Calculated properties

When an O atom (bonded to 2 In and 1 Ga; 2.76 Å from the defect) at an O vacancy holding two H (charge 0; as two H on metals; the missing O was bonded to 3 In and 1 Ga; nearest metals Ga at 1.9 Å, In at 2.3 Å, In at 2.4 Å, In at 2.8 Å and In at 3.6 Å) in low-density amorphous InGaZnO4 (5.53 g/cm³) is calculated with HSE06 on r2SCAN geometries (remark: such values missed their lab check; a learned potential made the glass; includes a lasting rearrangement of the glass; the sign means little, as η is near 1), the quadrupole coupling C_Q of ¹⁷O is 4.64 MHz.